Simulation summary

Calculations on the Mn–Ge pair (neutral atoms, isolated) (lowest-lying electronic state obtained) with scalar-relativistic r²SCAN yield a HOMO energy at 1.2 Å of -3.92 eV, a HOMO energy at 1.3 Å of -3.57 eV, a HOMO energy at 1.4 Å of -3.88 eV, a HOMO energy at 1.5 Å of -3.87 eV, a HOMO energy at 1.6 Å of -4.18 eV and a HOMO energy at 1.8 Å of -4.64 eV.
Calculations on the Cu–Rb pair (neutral atoms, isolated) (lowest-lying electronic state obtained) with scalar-relativistic r²SCAN yield a HOMO energy at 0.6 Å of -2.87 eV, a HOMO energy at 0.7 Å of -3.09 eV, a HOMO energy at 0.8 Å of -3.27 eV, a HOMO energy at 0.9 Å of -3.43 eV, a HOMO energy at 1 Å of -3.46 eV and a HOMO energy at 1.1 Å of -3.43 eV.
With scalar-relativistic r²SCAN, we obtain for the Hf–Os pair (neutral atoms, isolated) (lowest-lying electronic state obtained) a HOMO energy at 1.6 Å of -4.12 eV, a HOMO energy at 1.8 Å of -4.57 eV and a HOMO energy at 2 Å of -3.86 eV.
With scalar-relativistic r²SCAN, we obtain for the N–Bi pair (neutral atoms, isolated) (lowest-lying electronic state obtained) a HOMO energy at 1.8 Å of -6.55 eV and a HOMO energy at 2 Å of -6.40 eV.
Calculations on the Li–Pd pair (neutral atoms, isolated) (lowest-lying electronic state obtained) with scalar-relativistic r²SCAN yield a HOMO energy at 1.4 Å of -4.08 eV, a HOMO energy at 1.5 Å of -4.12 eV, a HOMO energy at 1.6 Å of -4.15 eV and a HOMO energy at 1.8 Å of -4.13 eV.
Calculations on the Cl–Cr pair (neutral atoms, isolated) (lowest-lying electronic state obtained) with scalar-relativistic r²SCAN yield a HOMO energy at 1.1 Å of -4.50 eV, a HOMO energy at 1.2 Å of -4.20 eV, a HOMO energy at 1.3 Å of -4.12 eV, a HOMO energy at 1.4 Å of -4.11 eV, a HOMO energy at 1.5 Å of -4.18 eV and a HOMO energy at 1.6 Å of -4.30 eV.
Calculations on the Mo–Hg pair (neutral atoms, isolated) (lowest-lying electronic state obtained) with scalar-relativistic r²SCAN yield a HOMO energy at 1.5 Å of -3.93 eV, a HOMO energy at 1.6 Å of -3.52 eV, a HOMO energy at 1.8 Å of -3.45 eV, a HOMO energy at 2 Å of -3.78 eV, a HOMO energy at 2.2 Å of -4.01 eV and a HOMO energy at 2.4 Å of -4.17 eV.
Calculations on the C–I pair (neutral atoms, isolated) (lowest-lying electronic state obtained) with scalar-relativistic r²SCAN (remark: the basis may hold a barely bound electron too tightly) yield a HOMO energy at 0.15 Å of -0.79 eV.
With scalar-relativistic r²SCAN, we obtain for the Mn–Se pair (neutral atoms, isolated) (lowest-lying electronic state obtained) a HOMO energy at 0.6 Å of -2.97 eV, a HOMO energy at 0.7 Å of -4.98 eV, a HOMO energy at 0.8 Å of -4.81 eV, a HOMO energy at 0.9 Å of -5.10 eV, a HOMO energy at 1 Å of -4.40 eV and a HOMO energy at 1.1 Å of -5.07 eV.
With scalar-relativistic r²SCAN, we obtain for the Te–Re pair (neutral atoms, isolated) (lowest-lying electronic state obtained) a HOMO energy at 0.9 Å of -3.80 eV, a HOMO energy at 1 Å of -4.13 eV, a HOMO energy at 1.1 Å of -4.05 eV, a HOMO energy at 1.2 Å of -3.88 eV, a HOMO energy at 1.3 Å of -3.85 eV and a HOMO energy at 1.4 Å of -4.47 eV.
Calculations on the Al–Cr pair (neutral atoms, isolated) (lowest-lying electronic state obtained) with scalar-relativistic r²SCAN yield a HOMO energy at 0.15 Å of -6.66 eV, a HOMO energy at 0.2 Å of -6.06 eV, a HOMO energy at 0.25 Å of -6.06 eV, a HOMO energy at 0.3 Å of -4.40 eV, a HOMO energy at 0.35 Å of -3.64 eV and a HOMO energy at 0.4 Å of -4.10 eV.
With scalar-relativistic r²SCAN, we obtain for an isolated pair of neutral Ni and Sr atoms (lowest electronic state found) a HOMO energy at 2 Å of -3.53 eV.
Calculations on the H–Al pair (neutral atoms, isolated) (lowest-lying electronic state obtained) with scalar-relativistic r²SCAN yield a HOMO energy at 1.2 Å of -4.71 eV and a HOMO energy at 1.3 Å of -4.79 eV.
Calculations on the B–Te pair (neutral atoms, isolated) (lowest-lying electronic state obtained) with scalar-relativistic r²SCAN yield a HOMO energy at 0.45 Å of -2.67 eV, a HOMO energy at 0.5 Å of -2.58 eV, a HOMO energy at 0.6 Å of -2.21 eV, a HOMO energy at 0.7 Å of -1.89 eV, a HOMO energy at 0.8 Å of -1.94 eV and a HOMO energy at 0.9 Å of -2.31 eV.
With scalar-relativistic r²SCAN, we obtain for the Mn–Cd pair (neutral atoms, isolated) (lowest-lying electronic state obtained) a HOMO energy at 2.2 Å of -3.16 eV, a HOMO energy at 2.4 Å of -3.73 eV, a HOMO energy at 2.6 Å of -3.86 eV, a HOMO energy at 2.8 Å of -3.98 eV and a HOMO energy at 3 Å of -4.09 eV.
Calculations on the F–Os pair (neutral atoms, isolated) (lowest-lying electronic state obtained) with scalar-relativistic r²SCAN yield a HOMO energy at 0.2 Å of -4.83 eV, a HOMO energy at 0.25 Å of -4.87 eV, a HOMO energy at 0.3 Å of -4.76 eV, a HOMO energy at 0.35 Å of -5.29 eV, a HOMO energy at 0.4 Å of -5.31 eV and a HOMO energy at 0.45 Å of -5.18 eV.
With scalar-relativistic r²SCAN, we obtain for the Ca–I pair (neutral atoms, isolated) (lowest-lying electronic state obtained) a HOMO energy at 0.25 Å of -3.28 eV, a HOMO energy at 0.3 Å of -3.88 eV, a HOMO energy at 0.35 Å of -4.65 eV, a HOMO energy at 0.4 Å of -4.23 eV, a HOMO energy at 0.45 Å of -4.29 eV and a HOMO energy at 0.5 Å of -4.25 eV.
Calculations on the S–Pd pair (neutral atoms, isolated) (lowest-lying electronic state obtained) with scalar-relativistic r²SCAN yield a HOMO energy at 0.6 Å of -6.25 eV, a HOMO energy at 0.7 Å of -6.86 eV, a HOMO energy at 0.8 Å of -5.52 eV, a HOMO energy at 0.9 Å of -5.52 eV, a HOMO energy at 1 Å of -5.08 eV and a HOMO energy at 1.1 Å of -5.03 eV.
Calculations on the K–Ge pair (neutral atoms, isolated) (lowest-lying electronic state obtained) with scalar-relativistic r²SCAN yield a HOMO energy at 0.5 Å of -3.67 eV, a HOMO energy at 0.6 Å of -3.25 eV, a HOMO energy at 0.7 Å of -3.25 eV, a HOMO energy at 0.8 Å of -2.81 eV, a HOMO energy at 0.9 Å of -2.92 eV and a HOMO energy at 1 Å of -2.93 eV.
Calculations on the Tc–Tl pair (neutral atoms, isolated) (lowest-lying electronic state obtained) with scalar-relativistic r²SCAN yield a HOMO energy at 0.9 Å of -4.58 eV, a HOMO energy at 1 Å of -4.48 eV, a HOMO energy at 1.1 Å of -4.80 eV, a HOMO energy at 1.2 Å of -4.11 eV, a HOMO energy at 1.3 Å of -4.05 eV and a HOMO energy at 1.4 Å of -4.09 eV.
With scalar-relativistic r²SCAN, we obtain for the Rh–Os pair (neutral atoms, isolated) (lowest-lying electronic state obtained) a HOMO energy at 0.4 Å of -4.43 eV, a HOMO energy at 0.45 Å of -3.84 eV, a HOMO energy at 0.5 Å of -3.60 eV, a HOMO energy at 0.6 Å of -4.31 eV, a HOMO energy at 0.7 Å of -3.98 eV and a HOMO energy at 0.8 Å of -3.90 eV.
With scalar-relativistic r²SCAN, we obtain for the Co–Ru pair (neutral atoms, isolated) (lowest-lying electronic state obtained) a HOMO energy at 0.3 Å of -3.91 eV, a HOMO energy at 0.35 Å of -4.23 eV, a HOMO energy at 0.4 Å of -4.80 eV, a HOMO energy at 0.45 Å of -4.93 eV, a HOMO energy at 0.5 Å of -4.77 eV and a HOMO energy at 0.6 Å of -4.57 eV.
With scalar-relativistic r²SCAN, we obtain for the O–Kr pair (neutral atoms, isolated) (lowest-lying electronic state obtained) a HOMO energy at 0.15 Å of -4.15 eV, a HOMO energy at 0.2 Å of -4.06 eV, a HOMO energy at 0.25 Å of -3.80 eV, a HOMO energy at 0.3 Å of -4.21 eV, a HOMO energy at 0.35 Å of -5.20 eV and a HOMO energy at 0.4 Å of -4.60 eV.
With scalar-relativistic r²SCAN, we obtain for the Se–Lu pair (neutral atoms, isolated) (lowest-lying electronic state obtained) a HOMO energy at 1.4 Å of -4.01 eV, a HOMO energy at 1.5 Å of -4.19 eV, a HOMO energy at 1.6 Å of -4.08 eV, a HOMO energy at 1.8 Å of -4.09 eV, a HOMO energy at 2 Å of -4.27 eV and a HOMO energy at 2.2 Å of -4.50 eV.
Calculations on the Ni–Ga pair (neutral atoms, isolated) (lowest-lying electronic state obtained) with scalar-relativistic r²SCAN yield a HOMO energy at 0.25 Å of -5.01 eV, a HOMO energy at 0.3 Å of -5.31 eV, a HOMO energy at 0.35 Å of -2.32 eV, a HOMO energy at 0.4 Å of -2.89 eV, a HOMO energy at 0.45 Å of -2.62 eV and a HOMO energy at 0.5 Å of -2.37 eV.
With scalar-relativistic r²SCAN, we obtain for an isolated pair of neutral Mn and Xe atoms (lowest electronic state found) a HOMO energy at 3.5 Å of -4.26 eV and a HOMO energy at 3.75 Å of -4.38 eV.
Calculations on an isolated pair of neutral Li and Cl atoms (lowest electronic state found) with scalar-relativistic r²SCAN yield a HOMO energy at 0.6 Å of -4.95 eV, a HOMO energy at 0.7 Å of -4.60 eV, a HOMO energy at 0.8 Å of -4.29 eV, a HOMO energy at 0.9 Å of -3.86 eV, a HOMO energy at 1 Å of -3.90 eV and a HOMO energy at 1.1 Å of -4.77 eV.
Calculations on an isolated pair of neutral P and Ta atoms (lowest electronic state found) with scalar-relativistic r²SCAN yield a HOMO energy at 0.6 Å of -5.32 eV, a HOMO energy at 0.7 Å of -5.58 eV, a HOMO energy at 0.8 Å of -4.78 eV, a HOMO energy at 0.9 Å of -3.60 eV, a HOMO energy at 1 Å of -3.84 eV and a HOMO energy at 1.1 Å of -3.87 eV.
Calculations on an isolated pair of neutral Si and Xe atoms (lowest electronic state found) with scalar-relativistic r²SCAN yield a HOMO energy at 2 Å of -4.02 eV, a HOMO energy at 2.2 Å of -4.13 eV, a HOMO energy at 2.4 Å of -4.23 eV, a HOMO energy at 2.6 Å of -4.33 eV and a HOMO energy at 2.8 Å of -4.42 eV.
With scalar-relativistic r²SCAN, we obtain for the B–Lu pair (neutral atoms, isolated) (lowest-lying electronic state obtained) a HOMO energy at 1 Å of -4.42 eV, a HOMO energy at 1.1 Å of -4.52 eV, a HOMO energy at 1.2 Å of -4.50 eV, a HOMO energy at 1.3 Å of -4.29 eV, a HOMO energy at 1.4 Å of -3.96 eV and a HOMO energy at 1.5 Å of -3.61 eV.
With scalar-relativistic r²SCAN, we obtain for an isolated pair of neutral Kr and La atoms (lowest electronic state found) a HOMO energy at 0.8 Å of -2.69 eV, a HOMO energy at 0.9 Å of -2.57 eV, a HOMO energy at 1 Å of -2.52 eV, a HOMO energy at 1.1 Å of -2.60 eV, a HOMO energy at 1.2 Å of -2.69 eV and a HOMO energy at 1.3 Å of -2.43 eV.
Calculations on the Ca–Sb pair (neutral atoms, isolated) (lowest-lying electronic state obtained) with scalar-relativistic r²SCAN yield a HOMO energy at 1.2 Å of -3.09 eV, a HOMO energy at 1.3 Å of -3.52 eV, a HOMO energy at 1.4 Å of -3.51 eV, a HOMO energy at 1.5 Å of -3.52 eV, a HOMO energy at 1.6 Å of -3.55 eV and a HOMO energy at 1.8 Å of -3.70 eV.